First-principles data

Calculations on V(Te)⁰ (next to 1 Bi and 2 Sb) in a sheet of Bi2InSbTe6 (20-atom supercell, elemental reference states) with PET-OMat-S (machine-learned potential) yield a defect formation energy of 1.1 eV. With r²SCAN, we obtain for Cu2In2HfSnO8 (Imm2) (remark: doubtful: the cell and its end members may not have kept one structure) a mixing enthalpy with respect to Imma CuInSnO4 and Imma CuInHfO4 of 56.30 meV per atom. Calculations on the (010) surface of ZrTi7N4 (Amm2) (10.5 Å film) with r²SCAN yield an electronic density of states near the Fermi level (within about 0.2 eV) of 0.703 states/eV per atom. With DFT-LDA, we obtain for Sn(Si)⁰ in SnSi2 (I4/mmm) (27-atom supercell, Sn-rich conditions) (remark: doubtful: it includes the strain energy of another functional's geometry) a defect formation energy of 0.8 eV. Calculations on a sheet of CrSiTe3 (R-3) (1 layer) with rev-vdW-DF2 yield an E_vac − E_VBM of 5.1 eV. With PBE+D3, we obtain for Cd(Au) in AuBr (P4_2/ncm) (+1.2% equibiaxial strain parallel to (001), Cd doping level 12.5%) (remark: doubtful) a M_tot per cell of 0.112 μ_B and a largest atomic spin magnetic moment of 0.057 μ_B. Calculations on the (10-10) surface of silver subfluoride (Ag2F) (P-3m1) (10.2 Å thick film) with MACE-MPA-0 (machine-learned potential) yield a specific surface energy of 0.6 J/m^2. With PBE+U, we obtain for a (100) thin film of LaMnAs (roughly 8 angstroms thick, using the ordered phase's crystallographic axes) an electronic density of states near the Fermi level (within about 0.2 eV) of 0.882 states/eV per atom, a spin polarization near EF of -16.71 % and a largest atomic spin magnetic moment of 1.876 μ_B. Calculations on ordered La2Hf0.5Zr1.5O7 (R-3m) with r²SCAN yield an electron band mass of 1.10 m0. With GGA-PBEsol, we obtain for V(Ca)⁰ in CaGa2S4 (Cccm) (28-atom supercell) a theoretical widest DOS gap near the Fermi level EF of 2.351 eV and a theoretical gap between the highest occupied and lowest unoccupied levels of 0.000 eV. In the lab, undoped CaGa2S4 (orthorhombic, Fddd) shows a band gap of 4.2 eV. Calculations on Ga(Nb) in a sheet of NbMoSe4 (dopant: Ga, 16.7%) with GGA-PBE (remark: doubtful) yield an electronic density of states near the Fermi level (within about 0.4 eV) of 0.479 states/eV per atom. With PBE+D3, we obtain for V(Si)⁰ in sinoite (Si2N2O) (30-atom supercell, elemental reference states) (remark: doubtful: it includes the strain energy of another functional's geometry) a defect formation energy of 12.6 eV.